Calculated properties

1. the gas-phase dissociative ionization e⁻ + Ta(O)H → TaO + H⁺ + 2 e⁻: CCSD(T)//ωB97X-D3(BJ) (remark: not checked against measurements; a ground state's spin is unsure) thermodynamic threshold (T = 0 K) 15.96 eV